Calculated properties

When CoNi2Cu3 (Pmmm) (-3% uniaxial strain along [010]) is calculated with MACE-MPA-0 (machine-learned potential), the energy difference ΔE with respect to the unstrained lattice is 3.451 meV atom⁻¹ and the σ (uniaxial, tension positive) is -3.050 GPa.
We ran rigid-ion Morse (force field) on monoclinic Sn<sub>2</sub>GeSiO<sub>8</sub> (Pm, No. 6) (+0.75% equibiaxial strain in (001)) and found that its energy difference ΔE with respect to the unstrained lattice is 1.330 meV atom⁻¹ and its average in-plane stress (tensile positive) is 2.728 GPa.